DFT results

DFT-r2SCAN run on antiperovskite Co3CuN finished: shear modulus G = 100 GPa, elastic modulus (E) = 261 GPa
G0W0 with spin-orbit coupling run on BaLa2Te4 (space group I-42d) finished: theoretical electronic band gap = 2.00 eV
r2SCAN+rVV10 run on monoclinic tantalum rhenium oxide TaReO6 (space group P21/m) finished: shear modulus G = 80 GPa, elastic modulus (E) = 158 GPa
DFT-HSE06 run on AgPt2Se3 (space group P-3m1) finished: theoretical electronic band gap = 0.61 eV
r2SCAN+rVV10 run on Al2Si4O10(O2) (space group P-1) finished: bulk modulus B = 56 GPa
DFT-r2SCAN run on cubic intermetallic ZrRh7 (space group Fm-3m) finished: magnetic moment = 0.00 μ_B/atom
DFT-r2SCAN run on tetragonal intermetallic Ti4CrBi2 (space group I4/mcm), no spin finished: ΔEf = -0.22 eV per atom
DFT-r2SCAN run on cubic thallium platinum oxide Tl2Pt2O7 (space group Fd-3m), (211)-oriented surface (remark: may be polar) finished: surface energy = 1.83 J m-2